r²SCAN run on RhIrSb2Se2 [P21] finished: bulk modulus B = 132 GPa
r²SCAN run on MgBeSn2P4 [I-4] finished: bulk modulus B = 70 GPa
PBEsol run on PaTcGe [Pnma] finished: bulk modulus B = 159 GPa
r2SCAN+rVV10 run on Cs2TlAs3P4 [Cmc21] finished: bulk modulus B = 15 GPa
r2SCAN+U run on Bi2NiMnO6 [P21/c] finished: bulk modulus B = 142 GPa
r²SCAN run on YZr3N4 [Pm-3m] finished: bulk modulus B = 238 GPa
r²SCAN run on beta-Mo2N finished: bulk modulus B = 320 GPa [experiment: Mo2N (phase not stated): bulk modulus 301 GPa]
r2SCAN+U run on Cu2PdO4 [I41/a] finished: bulk modulus B = 42 GPa
r2SCAN+D4 run on GeSiSb [R-3m] finished: bulk modulus B = 34 GPa
r²SCAN run on Mn5Ti4O18 [P-1] finished: bulk modulus B = 178 GPa
r²SCAN run on Co2Mn7N9 [C2/m] finished: bulk modulus B = 240 GPa
r2SCAN+rVV10 run on TlAgMn3Te4 [Ima2] finished: bulk modulus B = 22 GPa
r²SCAN run on CsRb3Ir4Ta4O24 [Pmm2] finished: bulk modulus B = 116 GPa
r²SCAN run on PaMnC2 [P4/nmm] finished: bulk modulus B = 229 GPa
r²SCAN run on GeO2 [P-31m] finished: bulk modulus B = 256 GPa [experiment: GeO2 (amorphous): bulk modulus 23.9 GPa]
r²SCAN run on GdBiFe2O6 [P21/m] finished: bulk modulus B = 186 GPa